At the TASK level, NaLiBe2As2 in P-3m1 shows a calculated direct gap Eg,dir of 3.162 eV. According to DD-PBE0, ordered Sn0.1Si0.3Ge0.6 in Cm (at 2 GPa) has a calculated direct gap Eg,dir of 0.912 eV.